[DFT (LDA)] ReB2-type RuB2 [P63/mmc, no. 194], (11-20)-oriented surface, 8.7 Å slab: DOS near EF (about ±0.2 eV) = 0.313 states/eV per atom
[DFT-PBEsol] TaCu5 [P4/mmm, no. 123], (110)-oriented surface, 3.8 Å slab: work function = 4.52 eV
[r2SCAN+rVV10] LiHFeAsO5 [P-1, no. 2], point defect P_O (site 4 of 5), 1 of 20 replaced (remark: not the ground state): net spin magnetic moment per cell = 19 Bohr magnetons, largest single-site spin moment (m_max) = 4.119 Bohr magnetons
[DFT-HSE06] Mn4FeAl5 [P4/mmm], (110) surface, 7.9 Å film: net spin moment = 1.64 μB/atom
[DFT-HSE06] InN, point defect Mn_In, 1 of 18 replaced (remark: doubtful: it includes the strain energy of another functional's geometry): substitution energy E_sub = 0.80 eV
[r2SCAN+SOC] TaNbGe4 [C2/m], (010) surface, 10.1 Å film (remark: doubtful: it includes the strain energy of another functional's geometry): specific surface energy = 1.99 J/m²
[PBEsol+D3(BJ)] In2Al3P5 [R3m, no. 160], (11-20)-oriented surface, 6.0 Å slab: EA = 5.04 eV
[DFT-r2SCAN] MgAcReO6 [P312], (11-20) surface, 5.2 Å film: EA = 4.55 eV
[rVV10] Zr2TaSnSe8 [Pm, no. 6], 2D form, 2-layer stack: cleavage energy = 0.42 J/m²
[DFT-HSE06] LaPdZnGe2 [I-4m2, no. 119], point defect Ga_Zn, 1 of 5 replaced: substitution energy E_sub = 0.16 eV
[vdW-DF-cx] CaMnF6 [C2/m, no. 12], (010)-oriented surface, 8.6 Å slab (remark: doubtful: it includes the strain energy of another functional's geometry): specific surface energy = 0.72 J/m²
[DFT-r2SCAN] Co4Al3Ga5 [P-43m] (remark: doubtful): ΔH_mix relative to CoAl2 (Fm-3m) and CoGa2 (Fm-3m) = -9.266 meV atom⁻¹
[rVV10] 1T-VSe2 [P-3m1, no. 164], point defect P_Se, 1 of 18 replaced: DOS near EF (about ±0.4 eV) = 0.679 states/eV per atom, spin polarization P close to the Fermi level = 25.14 %, net spin magnetic moment per cell = 6.401 Bohr magnetons, largest single-site spin moment (m_max) = 0.935 Bohr magnetons
[DFT-r2SCAN] YBiO2I2, sheet: calculated maximum gap around the Fermi energy = 2.276 eV, calculated occupied-unoccupied gap = 2.276 eV
[evGW0@PBEsol] MgMo3S4 [P-1, no. 2]: calculated maximum gap around the Fermi energy = 1.615 eV, calculated occupied-unoccupied gap = 1.615 eV
[DFT-r2SCAN] ZnSnF6 [R-3]: E_f = -2.69 eV atom⁻¹
[DFT-PBEsol] VTi3C3N [R3m, no. 160], point defect P_N, 1 of 4 replaced: substitution energy E_sub = 3.64 eV
[DFT-PBEsol] AlB2-type ScZn2: lowest optical phonon frequency at Γ (imaginary shown as negative) = 115.5 cm⁻¹
[DFT-PBEsol] PtAu3B4 [C222, no. 21] (remark: doubtful: the cell and its end members may not have kept one structure): ΔH_mix relative to PtB (I4/mmm) and AuB (I4/mmm) = 29.09 meV atom⁻¹
[SevenNet-l3i5 (machine-learned potential)] TaRh2Al [I4/mmm, no. 139]: volume per atom = 15.0 A^3/atom
[DFT-PBEsol] Sr4CaS5 [I4/mmm, no. 139] (remark: without LO-TO splitting): maximum zone-center phonon frequency (no LO-TO splitting) = 288 cm⁻¹
[DFT-PBEsol] anti-CdCl2-type Cs2O: calculated maximum gap around the Fermi energy = 0.930 eV, calculated occupied-unoccupied gap = 0.930 eV [expt.: band gap = 2.0 eV]
[DFT-PBEsol] Pt3Au [Cmmm, no. 65]: DOS near EF (about ±0.4 eV) = 1.153 states/eV per atom
[DFT-r2SCAN] CdO [Pm-3n, no. 223]: threshold energy for strong absorption (10 per micrometer) = 2.135 eV, spectral reflectance at 589 nm = 13.07 %, RI at 589 nm = 1.995, Im(ñ) at 589 nm = 0.458, RI at 193 nm = 1.635, Im(ñ) at 193 nm = 0.521 [expt.: CdO (Fm-3m): refractive index = 2.55 (at 589 nm)]